First-principles data

## SrPb₂Sb₂ (R-3m)
mBEEF results
volume per atom: 35.4 Å3/atom

## Zr₂FeIr (P4/mmm), FM configuration
PBEsol results
N(E) within ~0.4 eV of EF: 0.726 states/eV per atom
DOS spin polarization near EF: 22.83 %
highest spin magnetic moment among all atomic sites: 1.127 μB

## V₂OH₂F₂ (C2/c)
PBEsol results
remark: doubtful
directionally averaged hole effective mass (harmonic mean): 4.618 m_0

## PdNi₅B₂ (Immm)
r2SCAN results
θD from the mean sound velocity: 453.9 K